PBEsol+DMFT predicts that W₃FeCo₄ intermetallic (I4/mmm) has a max. long-lived d moment (PM state) of 1.100 μ_B, a largest instantaneous d-shell magnetic moment of 2.028 μ_B and a QP mass enhancement of 1.836.
PBEsol+DMFT gives Zr₄RhFe intermetallic (I422) a max. long-lived d moment (PM state) of 0.307 μ_B, a largest instantaneous d-shell magnetic moment of 1.798 μ_B and a QP mass enhancement of 1.111.
PBEsol+DMFT predicts that Ti2MoCu (Fm-3m) has a max. long-lived d moment (PM state) of 0.107 μ_B, a largest instantaneous d-shell magnetic moment of 1.699 μ_B and a QP mass enhancement of 1.129.
PBEsol+DMFT predicts that Fe₂Co₄Pd intermetallic (R3m) has a max. long-lived d moment (PM state) of 1.478 μ_B, a largest instantaneous d-shell magnetic moment of 2.270 μ_B and a QP mass enhancement of 2.628.
PBEsol+DMFT predicts that Ag4Co3IrTe8 (R-3m) (-3% biaxial strain in the (0001) plane) has a max. long-lived d moment (PM state) of 0.187 μ_B, a largest instantaneous d-shell magnetic moment of 1.312 μ_B and a QP mass enhancement of 1.200.
PBEsol+DMFT predicts that FeCo₄Pt₆Zn intermetallic (Pmm2) has a max. long-lived d moment (PM state) of 2.560 μ_B and a largest instantaneous d-shell magnetic moment of 2.797 μ_B.
PBEsol+DMFT predicts that Sr2NiF6 (Cmce) has a max. long-lived d moment (PM state) of 1.932 μ_B and a largest instantaneous d-shell magnetic moment of 1.949 μ_B.
PBEsol+DMFT gives the vanadium indium carbide V₂In₂C (P6₃/mmc) a max. long-lived d moment (PM state) of 0.202 μ_B, a largest instantaneous d-shell magnetic moment of 1.821 μ_B and a QP mass enhancement of 1.243.